First-principles data

cubic Na₃SbS₄, (001)-oriented surface, 17.8 Å film by DFT (LDA) (remark: doubtful: it includes the strain energy of another functional's geometry) -> surface energy 0.41 J/m²
zircon-type YAsO4 (I41/amd) by WC -> calculated band gap 3.58 eV
orthorhombic CoCuSi₂ (Pmn2₁, orthorhombic), (100)-oriented surface, 5.1 Å film by SevenNet-0 (machine-learned potential) -> surface energy 1.28 J/m²
trigonal ordered Mg₀.₅Zn₀.₅O (P3m1, trigonal) by HSE03 -> calculated widest gap near the Fermi level 3.081 eV, calculated gap between filled and empty levels 3.081 eV [experiment: Mg0.5Zn0.5O (alloy): band gap = 4.5 eV (film, metastable solid solution)]
trigonal MgZn₂Te₃ (P3m1, trigonal), (112̄0)-oriented surface, 8.7 Å film by SCAN -> calculated smallest direct gap 2.378 eV
orthorhombic PtGe₂ (Pnnm, orthorhombic), (001)-oriented surface, 11.7 Å film by DFT-PBEsol -> mean distance to the nearest neighbour 2.462 Å, distance between the film's outermost nuclei 9.999 Å, shortest distance between two atoms 2.421 Å
trigonal Se, point defect Br_Se, 1 in 27 by r2SCAN+rVV10 (remark: doubtful) -> net spin moment of the cell 0.250 μB, largest spin moment on one atom 0.032 μB
monoclinic ordered InBr₀.₇₅Cl₀.₂₅ (Cm, monoclinic) by DFT-r2SCAN -> mean electron effective mass 0.26 electron masses